DFT results

| Compound | Case | Method | Remark | Shortest adsorbate–surface O–Mg distance [angstrom] | Maximum adsorption-induced Ru–O bond length change [angstrom] |
|---|---|---|---|---|---|
| RuO₄ adsorbate on a clean MgO(100) substrate | adsorbed as the whole molecule, 0.71 per square nanometre | r2SCAN+rVV10 | the gap nearly closes, so it's sensitive to the cell and method | 2.13 | 0.029 |